DFT results

| Formula | Symmetry | Case | Functional | Remark | Result |
|---|---|---|---|---|---|
| ZrAu4Zn3 | P4/mmm | - | r2SCAN | - | average volume per atom 17 Å³ per atom |
| K3AgCl4 | Cmmm | with the lattice vectors of K3NaCl4 | HSE06 | - | theoretical bandgap energy 4.6 eV |
| HfSn2S6 | P-3m1 | - | HSE06+D3(BJ) | - | theoretical minimum direct band gap 2.444 eV |
| Co3CuAl2 | P4mm | -1.5% biaxial strain in the (001) plane | MACE-MPA-0 (machine-learned potential) | - | average volume per atom 12 Å³ per atom |
| AgCuCdSnSeS3 | P1 | - | HSE06 | - | average volume per atom 24 Å³ per atom |
| AuSn2In | I4/mmm | - | HSE06 | doubtful: it includes the strain energy of another functional's geometry | heat of formation 0.1 eV atom⁻¹ |
| ordered PbS0.2Se0.4Te0.4 | R3m | - | PBEsol | doubtful | me* 0.12 mₑ |
| Zr2SiN | R-3m | - | PBEsol | - | lowest optical phonon frequency at Γ (imaginary shown as negative) 137.6 cm^-1 |